First-principles data

trigonal Li2CrI6O18 in P3, #143 / DFT (r2SCAN) / net spin moment 0.07 μB/atom
tetragonal SrAgOF in P4/nmm, #129, at p = 8 GPa / revPBE+D3 / theoretical bandgap 0.57 eV